With DFT-r2SCAN, we obtain for an O atom (bonded to 1 In and 3 Ga at 1.92 to 2.54 Å) in amorphous phase of InGaZnO4 (270 K/ps quench) (sample 4, generated by quenching, no defect introduced) (remark: such values missed their lab check; a learned potential made the glass) a ¹⁷O C_Q of 2.34 MHz and an electric-field-gradient (EFG) asymmetry η of 0.20.